Computed values

compound	space group	functional	result
C12H17PS3	P21	HSE	calculated direct gap E$_{g}$^dir 4.20 eV; calculated E$_{g}$ (with SOC) 4.13 eV
La3BeCrS7	P63	HSE	calculated direct gap E$_{g}$^dir 2.18 eV
cesium potassium uranium chloride CsKUCl$_{6}$	No. 163	HSE	calculated direct gap E$_{g}$^dir 3.33 eV
C$_{10}$H$_{13}$NaO$_{9}$	No. 2	r2SCAN+rVV10	calculated direct gap E$_{g}$^dir 5.37 eV
C$_{7}$H$_{7}$BBr$_{2}$O$_{4}$	No. 2	HSE	calculated direct gap E$_{g}$^dir 3.47 eV; calculated E$_{g}$ (with SOC) 3.43 eV
CsNa$_{2}$BS$_{3}$	No. 59	HSE	calculated direct gap E$_{g}$^dir 3.55 eV; calculated E$_{g}$ (with SOC) 3.47 eV
magnesium zinc tungsten oxide Mg$_{2}$ZnWO$_{6}$	No. 146	HSE	calculated direct gap E$_{g}$^dir 4.65 eV; calculated E$_{g}$ (with SOC) 4.49 eV; calculated SOC-corrected minimum direct gap 4.57 eV
Zn2NiV3O8	C2	HSE	calculated direct gap E$_{g}$^dir 1.89 eV